According to r2SCAN meta-GGA, Sc5NiCu4 (P4/mmm) has a ⟨q_Bader⟩(Sc) of 1.49 e, a ⟨q_Bader⟩(Ni) of -1.59 e and a ⟨q_Bader⟩(Cu) of -1.47 e.